the reaction Mo(N(CH3)2)3(NH3)* → Mo(N(CH3)2)3* + NH3* on Mo/N-terminated β-Mo2N(001) by rev-vdW-DF2 -> Mo-N separation at the saddle point for the dissociating bond 2.80 Å, magnitude of the imaginary frequency at the transition state in the rigid-slab approximation 187 1/cm, transition-state net Bader charge of the adsorbate -0.18 e, ZPE(TS) − ZPE(reactant state) -0.01 eV
reaction MoCp(NO)* → Mo(Cp)* + NO* on Mo(321) by rev-vdW-DF2 (remark: a lower path, on which other bonds change too, may exist) -> Mo-N separation at the saddle point for the dissociating bond 2.65 Å, magnitude of the imaginary frequency at the transition state in the rigid-slab approximation 154 1/cm, transition-state net Bader charge of the adsorbate -1.09 e, ZPE(TS) − ZPE(reactant state) 0.06 eV
reaction Mo(N(CH3)2)4* → Mo(N(CH3)2)3* + N(CH3)2* on Si-terminated tetragonal MoSi2(112) precovered with 3.6 N(CH3)2 per nm², surface cell area 1.65 nm² by rev-vdW-DF2 (remark: DFT didn't follow the whole path) -> Mo-N separation at the saddle point for the dissociating bond 3.47 Å, magnitude of the imaginary frequency at the transition state in the rigid-slab approximation 96 1/cm, transition-state net Bader charge of the adsorbate -0.74 e, ZPE(TS) − ZPE(reactant state) 0.25 eV